Computed values

* Nb2TiZr2N5 [I4mm]: HSE12s (remark: doubtful) density of states within about 0.2 eV of the Fermi level 0.349 states/eV per atom
* Cu3Ag2, (101) film, thickness: approx. 8 Å: r2SCAN density of states within about 0.2 eV of the Fermi level 0.330 states/eV per atom
* V5Sn [Cmmm], (100) surface, 8.7 Å film: r2SCAN+D3(BJ) density of states within about 0.2 eV of the Fermi level 1.039 states/eV per atom
* (110)-oriented Pt3Sb2 surface [Ibam], 22.3 Å thick film: PBEsol density of states within about 0.2 eV of the Fermi level 0.360 states/eV per atom
* (110)-oriented ZnNaK2F6 surface [Fm-3m], 8.8 Å thick film: LDA density of states within about 0.2 eV of the Fermi level 0.693 states/eV per atom
* Ca2Ir2In, (100) film, about 10 Å thick (on the ordered crystal's own axes), with Y for the outermost Ca: r2SCAN density of states within about 0.2 eV of the Fermi level 0.479 states/eV per atom
* PtPdNi2 [R3m], (11-20) surface, 4.0 Å film: HSE06 density of states within about 0.2 eV of the Fermi level 0.332 states/eV per atom, spin polarisation near the Fermi level -11.64 %, largest spin moment on one atom 1.421 μB
* (010)-oriented PtIr5Sc6 surface [Cmmm], 19.9 Å thick film: r2SCAN+SOC density of states within about 0.2 eV of the Fermi level 0.542 states/eV per atom
* Zn4ScLa5, (110) film, t ≈ 8 Å, outermost Zn atoms replaced with Cu: optPBE-vdW density of states within about 0.2 eV of the Fermi level 1.306 states/eV per atom
* (010)-oriented V5Si surface [Cmmm], 12.2 Å thick film: HSE06 density of states within about 0.2 eV of the Fermi level 0.593 states/eV per atom
* V2TaN [C2/m]: PBEsol+SOC density of states within about 0.2 eV of the Fermi level 0.591 states/eV per atom
* CuYP, (11-20) film, ~8 Å thick, indexed on the ordered crystal's axes, outermost Cu replaced by Ag: PBEsol density of states within about 0.2 eV of the Fermi level 0.589 states/eV per atom